DFT-PBEsol gives Ce6CoSn2 in P-62m, no. 189 (remark: doubtful) a spin polarisation near the Fermi level of 11.54 % and a largest spin moment on one atom of 0.227 μB.
DFT-PBEsol predicts that Ge substituting for As (next to 1 As, 2 Co and 1 Fe) in As4CoFe in P2/m, no. 10 (1 in every 16 substituted) has a spin polarisation near the Fermi level of -7.80 %, a net spin moment of the cell of 0.568 μB and a largest spin moment on one atom of 0.200 μB.
DFT-PBEsol predicts that a neutral O vacancy (next to 1 V) in VRuMo2O10 in P4 (28-atom cell) (remark: doubtful) has a spin polarisation near the Fermi level of 41.90 % and a net spin moment of the cell of 3.215 μB.
WC predicts that Zr substituting for Ti in CuNiTiW in P4mm, no. 99 (x_Zr = 25%) has a spin polarisation near the Fermi level of 0.95 %.